Relaxed structures from a DFT study of CH3 adsorbed on Al-terminated Al3Ta(110) precovered with 5.7 I per nm²

They can include metastable forms and reference structures, such as a clean host or a free molecule. Learned potentials proposed many of the starting structures, and made any amorphous part.

A slab (Al66CH3I8Ta18), relaxed in rev-vdW-DF2 with the first 48 atoms held:
96
Lattice="10.8783 0 0 -2.7196 12.8247 0 0 0 25" pbc="T T F"
Al 1.36 2.138 6
Al 4.079 2.138 6
Al 6.799 2.138 6
Al 9.518 2.138 6
Al -1.36 6.412 6
Al 1.36 6.412 6
Al 4.079 6.412 6
Al 6.799 6.412 6
Al -1.36 10.687 6
Al 1.36 10.687 6
Al 4.079 10.687 6
Al 6.799 10.687 6
Al 0 0 7.36
Ta 2.72 0 7.36
Al 5.439 0 7.36
Ta 8.159 0 7.36
Ta 0 4.275 7.36
Al 2.72 4.275 7.36
Ta 5.439 4.275 7.36
Al 8.159 4.275 7.36
Al 0 8.55 7.36
Ta 2.72 8.55 7.36
Al 5.439 8.55 7.36
Ta 8.159 8.55 7.36
Al 1.36 2.138 8.72
Al 4.079 2.138 8.72
Al 6.799 2.138 8.72
Al 9.518 2.138 8.72
Al -1.36 6.412 8.72
Al 1.36 6.412 8.72
Al 4.079 6.412 8.72
Al 6.799 6.412 8.72
Al -1.36 10.687 8.72
Al 1.36 10.687 8.72
Al 4.079 10.687 8.72
Al 6.799 10.687 8.72
Ta 0 0 10.079
Al 2.72 0 10.079
Ta 5.439 0 10.079
Al 8.159 0 10.079
Al 0 4.275 10.079
Ta 2.72 4.275 10.079
Al 5.439 4.275 10.079
Ta 8.159 4.275 10.079
Ta 0 8.55 10.079
Al 2.72 8.55 10.079
Ta 5.439 8.55 10.079
Al 8.159 8.55 10.079
Al 1.349 2.136 11.441
Al 4.091 2.125 11.41
Al 6.798 2.149 11.45
Al 9.496 2.164 11.423
Al -1.347 6.422 11.4
Al 1.362 6.421 11.44
Al 4.065 6.401 11.417
Al -1.351 10.684 11.407
Al 1.364 10.676 11.412
Al 4.084 10.674 11.407
Al 6.799 6.413 11.489
Al 6.807 10.696 11.468
Ta 2.72 0.013 12.713
Ta 8.154 0.045 12.725
Ta 5.429 4.24 12.723
Ta -0.004 4.293 12.713
Ta 8.184 8.556 12.703
Al 5.433 0.039 12.949
Ta 2.729 8.523 12.886
Al 2.708 4.219 12.969
Al 8.139 4.318 12.998
Al 0.003 8.545 12.963
Al 5.482 8.531 12.998
Al -0.003 0.011 13.058
Al 4.183 10.832 14.018
Al 4.055 2.146 14.128
Al 9.536 2.155 14.137
Al 4.131 6.314 14.109
Al 9.494 6.43 14.083
Al -1.437 10.651 14.078
Al 1.29 10.775 14.104
Al 1.346 2.141 14.229
Al 1.358 6.303 14.227
Al 6.795 2.165 14.273
Al 6.818 6.462 14.335
Al 6.815 10.676 14.258
I 3.097 9.289 15.897
C 6.756 6.671 16.329
I 5.082 1.304 16.449
I 8.46 2.988 16.445
I 3.352 5.504 16.497
I -0.259 6.78 16.496
I -0.284 10.858 16.457
H 5.938 7.353 16.607
H 7.695 7.114 16.691
I 1.257 2.019 16.809
H 6.594 5.702 16.824
I 6.65 10.903 16.84

A slab (Al66CH3I8Ta18), relaxed in rev-vdW-DF2 with the first 48 atoms held:
96
Lattice="10.8783 0 0 -2.7196 12.8247 0 0 0 25" pbc="T T F"
Al 1.36 2.138 6
Al 4.079 2.138 6
Al 6.799 2.138 6
Al 9.518 2.138 6
Al -1.36 6.412 6
Al 1.36 6.412 6
Al 4.079 6.412 6
Al 6.799 6.412 6
Al -1.36 10.687 6
Al 1.36 10.687 6
Al 4.079 10.687 6
Al 6.799 10.687 6
Al 0 0 7.36
Ta 2.72 0 7.36
Al 5.439 0 7.36
Ta 8.159 0 7.36
Ta 0 4.275 7.36
Al 2.72 4.275 7.36
Ta 5.439 4.275 7.36
Al 8.159 4.275 7.36
Al 0 8.55 7.36
Ta 2.72 8.55 7.36
Al 5.439 8.55 7.36
Ta 8.159 8.55 7.36
Al 1.36 2.138 8.72
Al 4.079 2.138 8.72
Al 6.799 2.138 8.72
Al 9.518 2.138 8.72
Al -1.36 6.412 8.72
Al 1.36 6.412 8.72
Al 4.079 6.412 8.72
Al 6.799 6.412 8.72
Al -1.36 10.687 8.72
Al 1.36 10.687 8.72
Al 4.079 10.687 8.72
Al 6.799 10.687 8.72
Ta 0 0 10.079
Al 2.72 0 10.079
Ta 5.439 0 10.079
Al 8.159 0 10.079
Al 0 4.275 10.079
Ta 2.72 4.275 10.079
Al 5.439 4.275 10.079
Ta 8.159 4.275 10.079
Ta 0 8.55 10.079
Al 2.72 8.55 10.079
Ta 5.439 8.55 10.079
Al 8.159 8.55 10.079
Al 1.349 2.129 11.442
Al 4.064 2.142 11.433
Al 6.802 2.145 11.443
Al 9.522 2.129 11.428
Al 1.361 6.416 11.381
Al 4.082 6.422 11.389
Al 9.514 6.401 11.391
Al -1.346 10.688 11.446
Al 1.377 10.7 11.429
Al 4.082 10.685 11.448
Al 6.791 10.676 11.415
Al 6.797 6.411 11.508
Ta 2.722 0.007 12.718
Ta 5.416 4.258 12.707
Ta 8.172 8.572 12.696
Ta 5.442 12.817 12.702
Ta -0.019 4.22 12.88
Ta 2.732 8.602 12.879
Al 5.447 0.055 12.969
Al 2.711 4.214 12.97
Al 8.114 4.27 13.02
Al -0.004 8.62 12.985
Al 5.474 8.553 12.993
Al 8.165 12.774 12.96
Al 4.179 6.302 13.985
Al 1.337 6.408 13.99
Al 9.413 6.529 13.986
Al 6.835 10.695 14.119
Al 1.403 2.019 14.231
Al 9.466 2.004 14.164
Al 4.095 2.129 14.169
Al 6.787 2.139 14.211
Al -1.362 10.687 14.217
Al 1.316 10.801 14.166
Al 4.127 10.832 14.259
Al 6.796 6.434 14.395
I 2.843 7.677 15.948
I -0.246 5.101 15.959
I -0.046 1.169 16.413
C 6.857 6.456 16.395
I 2.443 11.644 16.444
I 3.334 3.007 16.551
I 5.945 10.184 16.551
H 7.193 5.468 16.747
I -0.989 9.83 16.676
I 7.227 2.454 16.761
H 5.866 6.649 16.834
H 7.552 7.231 16.751

A slab (Al66CH3I8Ta18), relaxed in rev-vdW-DF2 with the first 48 atoms held:
96
Lattice="10.8783 0 0 -2.7196 12.8247 0 0 0 25" pbc="T T F"
Al 1.36 2.138 6
Al 4.079 2.138 6
Al 6.799 2.138 6
Al 9.518 2.138 6
Al -1.36 6.412 6
Al 1.36 6.412 6
Al 4.079 6.412 6
Al 6.799 6.412 6
Al -1.36 10.687 6
Al 1.36 10.687 6
Al 4.079 10.687 6
Al 6.799 10.687 6
Al 0 0 7.36
Ta 2.72 0 7.36
Al 5.439 0 7.36
Ta 8.159 0 7.36
Ta 0 4.275 7.36
Al 2.72 4.275 7.36
Ta 5.439 4.275 7.36
Al 8.159 4.275 7.36
Al 0 8.55 7.36
Ta 2.72 8.55 7.36
Al 5.439 8.55 7.36
Ta 8.159 8.55 7.36
Al 1.36 2.138 8.72
Al 4.079 2.138 8.72
Al 6.799 2.138 8.72
Al 9.518 2.138 8.72
Al -1.36 6.412 8.72
Al 1.36 6.412 8.72
Al 4.079 6.412 8.72
Al 6.799 6.412 8.72
Al -1.36 10.687 8.72
Al 1.36 10.687 8.72
Al 4.079 10.687 8.72
Al 6.799 10.687 8.72
Ta 0 0 10.079
Al 2.72 0 10.079
Ta 5.439 0 10.079
Al 8.159 0 10.079
Al 0 4.275 10.079
Ta 2.72 4.275 10.079
Al 5.439 4.275 10.079
Ta 8.159 4.275 10.079
Ta 0 8.55 10.079
Al 2.72 8.55 10.079
Ta 5.439 8.55 10.079
Al 8.159 8.55 10.079
Al 1.359 2.146 11.41
Al 4.076 2.142 11.411
Al 9.518 2.152 11.4
Al 1.36 6.4 11.405
Al 4.072 6.402 11.409
Al 6.797 6.417 11.449
Al -1.378 10.697 11.411
Al 1.361 10.684 11.437
Al 4.1 10.662 11.418
Al 6.799 10.679 11.45
Al 6.795 2.132 11.466
Al -1.346 6.426 11.488
Ta 5.428 4.28 12.714
Ta 2.719 8.529 12.713
Ta 8.15 8.585 12.73
Ta -0.001 12.808 12.714
Ta 5.444 12.784 12.718
Ta 0.002 4.285 12.874
Al 8.163 12.79 12.948
Al 2.729 4.266 12.953
Al 8.138 4.311 13.016
Al 5.439 8.528 12.991
Al 0.005 8.599 12.957
Al 2.721 12.822 13.054
Al 9.418 2 14.009
Al 1.439 2.048 14.103
Al 4.162 2.174 14.09
Al 4.112 6.385 14.108
Al 1.363 6.463 14.113
Al -1.348 10.675 14.131
Al 4.052 10.693 14.127
Al 6.795 6.4 14.224
Al 1.364 10.694 14.219
Al 6.788 2.142 14.25
Al -1.372 6.559 14.279
Al 6.786 10.668 14.274
I -0.392 3.532 15.903
C -0.793 7.221 16.1
H 0.095 7.871 16.121
H -1.65 7.845 16.406
I 5.056 9.891 16.445
I -2.427 11.536 16.439
I 3.023 2.002 16.475
I 2.725 6.155 16.459
I 6.979 1.672 16.796
I 6.773 6.044 16.796
H -0.662 6.426 16.848
I 1.315 10.606 16.804

A slab (Al66CH3I8Ta18), relaxed in rev-vdW-DF2 with the first 48 atoms held:
96
Lattice="10.8783 0 0 -2.7196 12.8247 0 0 0 25" pbc="T T F"
Al 1.36 2.138 6
Al 4.079 2.138 6
Al 6.799 2.138 6
Al 9.518 2.138 6
Al -1.36 6.412 6
Al 1.36 6.412 6
Al 4.079 6.412 6
Al 6.799 6.412 6
Al -1.36 10.687 6
Al 1.36 10.687 6
Al 4.079 10.687 6
Al 6.799 10.687 6
Al 0 0 7.36
Ta 2.72 0 7.36
Al 5.439 0 7.36
Ta 8.159 0 7.36
Ta 0 4.275 7.36
Al 2.72 4.275 7.36
Ta 5.439 4.275 7.36
Al 8.159 4.275 7.36
Al 0 8.55 7.36
Ta 2.72 8.55 7.36
Al 5.439 8.55 7.36
Ta 8.159 8.55 7.36
Al 1.36 2.138 8.72
Al 4.079 2.138 8.72
Al 6.799 2.138 8.72
Al 9.518 2.138 8.72
Al -1.36 6.412 8.72
Al 1.36 6.412 8.72
Al 4.079 6.412 8.72
Al 6.799 6.412 8.72
Al -1.36 10.687 8.72
Al 1.36 10.687 8.72
Al 4.079 10.687 8.72
Al 6.799 10.687 8.72
Ta 0 0 10.079
Al 2.72 0 10.079
Ta 5.439 0 10.079
Al 8.159 0 10.079
Al 0 4.275 10.079
Ta 2.72 4.275 10.079
Al 5.439 4.275 10.079
Ta 8.159 4.275 10.079
Ta 0 8.55 10.079
Al 2.72 8.55 10.079
Ta 5.439 8.55 10.079
Al 8.159 8.55 10.079
Al 4.084 2.127 11.402
Al 6.795 2.126 11.405
Al 9.527 2.145 11.447
Al 1.338 6.42 11.426
Al 4.074 6.411 11.447
Al 6.807 6.4 11.418
Al -1.358 10.694 11.377
Al 1.362 10.694 11.395
Al 6.796 10.677 11.407
Al 1.377 2.157 11.486
Al 9.509 6.409 11.451
Al 4.08 10.684 11.468
Ta 8.163 0.02 12.706
Ta -0.008 4.299 12.724
Ta 5.437 4.257 12.693
Ta 2.701 8.536 12.71
Ta 2.738 0.035 12.864
Ta 8.138 8.501 12.877
Al 0.004 0.105 13.016
Al 8.158 4.227 12.962
Al 2.725 4.325 12.964
Al -0.012 8.501 12.956
Al 5.4 8.533 13.028
Al 2.751 12.818 12.97
Al 1.461 10.574 14.003
Al -1.401 10.687 13.979
Al 6.695 10.818 14.015
Al 6.836 2.127 14.104
Al 4.11 2.208 14.116
Al 6.741 6.298 14.128
Al 1.375 6.404 14.146
Al 9.518 2.15 14.227
Al 4.068 6.423 14.234
Al 1.36 2.303 14.318
Al -1.334 6.304 14.261
Al 4.081 10.691 14.269
I 7.884 9.36 15.95
I 0.094 11.915 15.947
C 1.981 2.917 16.139
H 2.848 3.597 16.151
I 7.947 5.474 16.414
I 5.522 1.915 16.475
H 1.116 3.498 16.503
I 0.444 7.28 16.488
I 9.686 1.402 16.733
H 2.167 2.097 16.847
I 4.222 6.401 16.817
I 4.003 10.707 16.854

A slab (Al66CH3I8Ta18), relaxed in rev-vdW-DF2 with the first 48 atoms held:
96
Lattice="10.8783 0 0 -2.7196 12.8247 0 0 0 25" pbc="T T F"
Al 1.36 2.138 6
Al 4.079 2.138 6
Al 6.799 2.138 6
Al 9.518 2.138 6
Al -1.36 6.412 6
Al 1.36 6.412 6
Al 4.079 6.412 6
Al 6.799 6.412 6
Al -1.36 10.687 6
Al 1.36 10.687 6
Al 4.079 10.687 6
Al 6.799 10.687 6
Al 0 0 7.36
Ta 2.72 0 7.36
Al 5.439 0 7.36
Ta 8.159 0 7.36
Ta 0 4.275 7.36
Al 2.72 4.275 7.36
Ta 5.439 4.275 7.36
Al 8.159 4.275 7.36
Al 0 8.55 7.36
Ta 2.72 8.55 7.36
Al 5.439 8.55 7.36
Ta 8.159 8.55 7.36
Al 1.36 2.138 8.72
Al 4.079 2.138 8.72
Al 6.799 2.138 8.72
Al 9.518 2.138 8.72
Al -1.36 6.412 8.72
Al 1.36 6.412 8.72
Al 4.079 6.412 8.72
Al 6.799 6.412 8.72
Al -1.36 10.687 8.72
Al 1.36 10.687 8.72
Al 4.079 10.687 8.72
Al 6.799 10.687 8.72
Ta 0 0 10.079
Al 2.72 0 10.079
Ta 5.439 0 10.079
Al 8.159 0 10.079
Al 0 4.275 10.079
Ta 2.72 4.275 10.079
Al 5.439 4.275 10.079
Ta 8.159 4.275 10.079
Ta 0 8.55 10.079
Al 2.72 8.55 10.079
Ta 5.439 8.55 10.079
Al 8.159 8.55 10.079
Al 4.085 2.133 11.408
Al 6.798 2.126 11.405
Al 9.52 2.122 11.406
Al 1.339 6.432 11.429
Al 4.065 6.41 11.438
Al 6.812 6.404 11.409
Al -1.365 10.692 11.449
Al 1.375 10.697 11.413
Al 6.785 10.678 11.421
Al 1.371 2.144 11.464
Al -1.355 6.423 11.457
Al 4.082 10.691 11.455
Ta -0.006 4.289 12.717
Ta 5.436 4.299 12.734
Ta 8.158 8.53 12.711
Ta 2.708 8.563 12.712
Ta 0.016 12.818 12.715
Al -0.014 8.615 12.941
Ta 5.446 12.793 12.893
Al 8.161 4.32 12.976
Al 5.427 8.51 12.954
Al -2.685 12.807 13.008
Al 2.721 12.808 12.97
Al 2.703 4.294 13.053
Al 9.604 2.255 14.022
Al 3.995 2.089 14.07
Al 6.749 2.202 14.082
Al 1.327 6.452 14.14
Al 6.788 6.453 14.122
Al 6.857 10.587 14.116
Al 1.327 10.697 14.113
Al 1.37 2.124 14.247
Al 4.046 6.452 14.213
Al -1.357 10.693 14.238
Al -1.31 6.467 14.263
Al 4.063 10.564 14.275
I 8.58 0.691 15.92
C 0.174 6.976 15.86
H 1.105 7.538 16.08
H -0.594 7.726 16.127
I 5.235 2.451 16.408
I 5.835 9.709 16.415
I 7.837 5.797 16.506
I 2.387 11.214 16.497
H 0.125 6.129 16.561
I 1.225 2.491 16.818
I 3.677 6.253 16.785
I -1.392 10.736 16.834

A slab (Al66I8Ta18), relaxed in rev-vdW-DF2 with the first 48 atoms held:
92
Lattice="10.8783 0 0 -2.7196 12.8247 0 0 0 25" pbc="T T F"
Al 1.36 2.138 6
Al 4.079 2.138 6
Al 6.799 2.138 6
Al 9.518 2.138 6
Al -1.36 6.412 6
Al 1.36 6.412 6
Al 4.079 6.412 6
Al 6.799 6.412 6
Al -1.36 10.687 6
Al 1.36 10.687 6
Al 4.079 10.687 6
Al 6.799 10.687 6
Al 0 0 7.36
Ta 2.72 0 7.36
Al 5.439 0 7.36
Ta 8.159 0 7.36
Ta 0 4.275 7.36
Al 2.72 4.275 7.36
Ta 5.439 4.275 7.36
Al 8.159 4.275 7.36
Al 0 8.55 7.36
Ta 2.72 8.55 7.36
Al 5.439 8.55 7.36
Ta 8.159 8.55 7.36
Al 1.36 2.138 8.72
Al 4.079 2.138 8.72
Al 6.799 2.138 8.72
Al 9.518 2.138 8.72
Al -1.36 6.412 8.72
Al 1.36 6.412 8.72
Al 4.079 6.412 8.72
Al 6.799 6.412 8.72
Al -1.36 10.687 8.72
Al 1.36 10.687 8.72
Al 4.079 10.687 8.72
Al 6.799 10.687 8.72
Ta 0 0 10.079
Al 2.72 0 10.079
Ta 5.439 0 10.079
Al 8.159 0 10.079
Al 0 4.275 10.079
Ta 2.72 4.275 10.079
Al 5.439 4.275 10.079
Ta 8.159 4.275 10.079
Ta 0 8.55 10.079
Al 2.72 8.55 10.079
Ta 5.439 8.55 10.079
Al 8.159 8.55 10.079
Al 1.349 2.128 11.445
Al 4.069 2.141 11.432
Al 6.808 2.143 11.439
Al 9.525 2.13 11.43
Al 1.36 6.412 11.38
Al 4.082 6.429 11.416
Al 6.799 6.412 11.415
Al 9.516 6.396 11.416
Al -1.349 10.684 11.432
Al 1.371 10.696 11.446
Al 4.073 10.695 11.43
Al 6.79 10.681 11.439
Ta 2.719 0 12.721
Ta 8.159 0 12.71
Ta 5.441 4.257 12.72
Ta 8.157 8.568 12.72
Ta -0.008 4.217 12.885
Ta 2.728 8.607 12.885
Al 5.443 0.051 12.961
Al 2.728 4.218 12.981
Al 8.142 4.228 12.991
Al -0.009 8.607 12.981
Al 5.457 8.597 12.991
Al 8.155 12.772 12.962
Al 4.2 6.322 14.038
Al 1.359 6.412 13.99
Al 6.8 6.413 14.045
Al 9.399 6.503 14.038
Al 1.402 2.008 14.23
Al 9.468 2.01 14.18
Al 4.094 2.113 14.175
Al 6.792 2.132 14.204
Al -1.375 10.71 14.176
Al 6.805 10.692 14.205
Al 1.318 10.816 14.23
Al 4.129 10.813 14.179
I -0.176 5.116 15.968
I 2.894 7.707 15.967
I -0.075 1.162 16.428
I 2.797 11.662 16.428
I 3.361 2.925 16.582
I -0.639 9.898 16.583
I 7.305 2.874 16.673
I 6.295 9.937 16.67
